cubic cobaltous oxide [Fm$\bar{3}$m]
functional: r²SCAN+U+rVV10
magnetization M: 0.00 Bohr magnetons per atom